formula, case, theory, remark, result
Zn at the Σ19 (331) symmetric tilt boundary about the [1-10] axis in fcc Cu, one solute per 1.11 nm² of boundary area, DFT-r2SCAN, not checked against measurements, free-surface segregation energy from a substitutional site in bulk Cu (negative if bound) (solute at its most stable site on either fracture surface) -0.30 eV
Sc at the coincidence interface of Cu(111) with Ru(0001), "one solute atom per 0.72 nm², matched at 13:12 surface cells, rotated by 16.1°, Ru strained by -2.7% and -2.7%", DFT-r2SCAN, "not checked against measurements; an idealized interface, with no sites tried inside the Ru; the conductor would break within itself first", free-surface segregation energy from a substitutional site in bulk Cu (negative if bound) (solute on the Ru fracture surface) -1.07 eV